Simulation summary

Formula & Space group & System & Theory & Result \\
\hline
InMgNiRh & F-43m & - & PET-OMat-S (machine-learned potential) & softest optical mode frequency at q = 0 (negative if unstable) 137.1 cm⁻¹ \\
BaKSb & F-43m & - & PET-MAD-S 1.6+D3(BJ) (machine-learned potential) & softest optical mode frequency at q = 0 (negative if unstable) 97.52 cm⁻¹ \\
CoNi5Si3 & I-4m2 & - & PET-OMat-S (machine-learned potential) & softest optical mode frequency at q = 0 (negative if unstable) 124.8 cm⁻¹ \\
CuFePt6 & P4/mmm & - & DFT (LDA) & softest optical mode frequency at q = 0 (negative if unstable) 83.72 cm⁻¹ \\
Al3Mn2Ni & P4/mmm & - & DFT (PBEsol) & softest optical mode frequency at q = 0 (negative if unstable) 147.8 cm⁻¹; spectral reflectance at 589 nm 49.81 %; refractive index n (λ = 589 nm) 2.504; 589 nm extinction coefficient 2.771; refractive index n (λ = 193 nm) 1.933; 193 nm extinction coefficient 2.549 \\
Cd6Ni & R-3 & - & DFT (PBEsol) & softest optical mode frequency at q = 0 (negative if unstable) 63.52 cm⁻¹ \\
MnCr6Al6 & Immm & - & PET-OMat-S (machine-learned potential) & softest optical mode frequency at q = 0 (negative if unstable) 63.73 cm⁻¹ \\
gray arsenic & - & -2% strain applied along the [1-100] axis & DFT (LDA) & softest optical mode frequency at q = 0 (negative if unstable) 159.8 cm⁻¹ \\